DFT results

When the etch step (*Si)3SiBr + HBr(g) → (*Si)2SiBr2 + *SiH (HBr breaking the Si-Si back bond) on (111) surface of silicon with every outermost atom terminated by a single hydrogen atom (lateral cell size: 1.15 nm²) is calculated with transition-state theory on HSE06-D3(BJ)//r2SCAN+rVV10 (remark: r2SCAN+rVV10 missed its lab check on barriers; a higher saddle may lie on the way; a lower path may exist; other bonds change too), the log base 10 of the number of barrier crossings per second per open site from the gas at 25 °C and 1 Torr is -28.2, the log base 10 of the number of barrier crossings per second per open site from the gas at 250 °C and 1 Torr is -15.0, the log base 10 of the number of barrier crossings per second per open site from the gas at 600 °C and 1 Torr is -7.9, the log10(k/s⁻¹) for barrier crossing from the adsorbed state at 25 °C is -22.4 and the log10(k/s⁻¹) for barrier crossing from the adsorbed state at 250 °C is -7.8.

When the etch step (*Si)2(*SiH)GeH + H2O(g) → (*Si)2GeH(OH) + *SiH2 (H2O breaking the Ge-Si dimer bond) on Si0.5Ge0.5(100)-(2×1), with one H on each dimer atom (at a site where one Ge atom starts bonded to H at 1.54, Si at 2.40, Si at 2.41, Si at 2.44 Å, 1.22 nm² cell) is calculated with transition-state theory on HSE06-D3(BJ)//r2SCAN+rVV10 (remark: r2SCAN+rVV10 missed its lab check on barriers; one random arrangement of the alloy), the log10 of the rate in s⁻¹ at which a free site reacts over the barrier with the gas at 1 Torr, 25 °C is -20.3, the log10 of the rate in s⁻¹ at which a free site reacts over the barrier with the gas at 1 Torr, 250 °C is -10.3, the log10 of the rate in s⁻¹ at which a free site reacts over the barrier with the gas at 1 Torr, 600 °C is -4.9, the log10(k/s⁻¹) from the adsorbed state at 25 °C is -14.3 and the log10(k/s⁻¹) from the adsorbed state at 250 °C is -3.1.

We ran transition-state theory on ωB97M-V//r2SCAN+rVV10 on the etch step (*O)Si(CH3)3 + H2O(g) → (*O)Si(CH3)2(OH) + CH4(g) (H2O replacing CH3) on α-cristobalite SiO₂(101) with mixed OSiMe3/OH termination (2.4 and 2.4 nm⁻², respectively) (in-plane supercell area: 1.63 nm2) (remark: r2SCAN+rVV10 missed its lab check on barriers) and found that its log10 of the rate in s⁻¹ at which a free site reacts over the barrier with the gas at 1 Torr, 250 °C is -13.9, its log10 of the rate in s⁻¹ at which a free site reacts over the barrier with the gas at 1 Torr, 600 °C is -7.5, its log10(k/s⁻¹) from the adsorbed state at 25 °C is -26.4, its log10(k/s⁻¹) from the adsorbed state at 250 °C is -9.7 and its log10(k/s⁻¹) from the adsorbed state at 600 °C is -0.8.

We ran transition-state theory on rev-vdW-DF2//r2SCAN+rVV10 on the reaction C2H2(g) → C2H2* (addition to dangling bonds; one C atom bonds to each site) at an atom of a step's edge and a top atom bonded to it (bare C and bare Si) on stepped (0001) surface of 4H-SiC (bilayer step height), all other surface sites capped by H (2.62 nm² simulation cell) (remark: r2SCAN+rVV10 missed its lab check on barriers) and found that its decadic logarithm of the rate per available site in 1/s, from the gas phase over the barrier, at 1 Torr and 1100 °C is 4.3, its decadic logarithm of the rate per available site in 1/s, from the gas phase over the barrier, at 1 Torr and 1350 °C is 4.1 and its decadic logarithm of the rate per available site in 1/s, from the gas phase over the barrier, at 1 Torr and 1600 °C is 4.0.

When the reaction SiHCl3(g) → SiCl3* + H* (dissociative adsorption) at the two atoms of one dimer (bare Ge and bare Ge) on otherwise H-passivated Ge(001)-2×1 surface (2.56 nm² simulation cell) is calculated with transition-state theory on HSE06-D3(BJ)//r2SCAN+rVV10 with a ωB97M-V cluster correction (remark: r2SCAN+rVV10 missed its lab check on barriers), the decadic logarithm of the rate per available site in 1/s, from the gas phase over the barrier, at 1 Torr and 300 °C is -1.3, the decadic logarithm of the rate per available site in 1/s, from the gas phase over the barrier, at 1 Torr and 400 °C is -0.9, the decadic logarithm of the rate per available site in 1/s, from the gas phase over the barrier, at 1 Torr and 500 °C is -0.6, the log10(k/s⁻¹) from the adsorbed state at 300 °C is 5.4, the log10(k/s⁻¹) from the adsorbed state at 400 °C is 6.4 and the log10(k/s⁻¹) from the adsorbed state at 500 °C is 7.1.

When the ligand transfer F* + HI → I* + HF, which hands I to a top Hf atom (originally bonded to 5 F and 3 O) on m-HfO₂(1̄11) fluorinated to 18.3 F per nm² (in-plane supercell area: 1.31 nm2) is calculated with transition-state theory on r2SCAN+rVV10 (remark: this method missed its lab check on barriers; a lower path may exist; the starting site has a lower form; the surface is metastable, as it has a lower form), the log10 of the rate in s⁻¹ at which a free site reacts over the barrier with the gas at 1 Torr, 150 °C is -6.2, the log10 of the rate in s⁻¹ at which a free site reacts over the barrier with the gas at 1 Torr, 250 °C is -4.5, the log10 of the rate in s⁻¹ at which a free site reacts over the barrier with the gas at 1 Torr, 350 °C is -3.4, the log10(k/s⁻¹) from the adsorbed state at 150 °C is -0.4, the log10(k/s⁻¹) from the adsorbed state at 250 °C is 2.0 and the log10(k/s⁻¹) from the adsorbed state at 350 °C is 3.6.

We ran transition-state theory on r2SCAN+rVV10 on the etch step (*NH)2(*O)SiF + HF(g) → (*NH)(*O)SiF2 + *NH2 (HF breaking the Si-N back bond) on amorphous Si₂N₂O surface with 1.7 NH₂/nm², 3.4 OH/nm² and 3.4 NH/nm² (starting coordination of the Si site: 1 F at 1.59 Å + 1 O at 1.64 Å + 2 N at 1.69, 1.71 Å, scissile bond 1.71 Å, A_cell = 1.18 nm²) (remark: this method missed its lab check on barriers; its edge-sharing tetrahedra may be unusually reactive; one patch of a glass that a learned potential made; one site of one small amorphous model; the surface is metastable, as it has a lower form) and found that its log base 10 of the number of barrier crossings per second per open site from the gas at 250 °C and 1 Torr is -0.8, its log base 10 of the number of barrier crossings per second per open site from the gas at 600 °C and 1 Torr is 0.4, its log10(k/s⁻¹) for barrier crossing from the adsorbed state at 25 °C is -3.5, its log10(k/s⁻¹) for barrier crossing from the adsorbed state at 250 °C is 3.2 and its log10(k/s⁻¹) for barrier crossing from the adsorbed state at 600 °C is 6.7.